Simulation summary

Within r²SCAN, Mo$_2$Ir$_3$Zn in P4/mmm (remark: metallic, and in good metals electrons carry most of the heat) is found to have a ratio of bulk to shear moduli (K/G) of 1.87, a longitudinal elastic wave velocity (v$_l$) of 5.51 km s⁻¹, a shear sound velocity of 3.08 km s⁻¹, a mean sound speed of 3.43 km s⁻¹, a Debye temp. of 419 K and a κ$_{ph}$,min of 1.1 W/(m·K).
Within r²SCAN, V$_3$Ru$_5$ in Cmmm is found to have a ρλ product along the least favorable axis of 15.0 ×10⁻¹⁶ Ω m².
Cs$_6$K$_3$AlSb$_4$ in P6$_3$/mmc was studied in HSE, where its calculated minimum direct energy gap equals 1.42 eV, its bandgap calculated with spin–orbit coupling (SOC) equals 1.36 eV and its calculated lowest direct energy gap with spin–orbit effects equals 1.36 eV.
Within r²SCAN, CsYCu$_2$P$_2$ in P-3m1 is found to have a d$_{NN}$(Cu–P) of 2.32 Å, a d$_{NN}$(Y–P) of 2.93 Å and a d$_{NN}$(Cs–Cu) of 3.66 Å.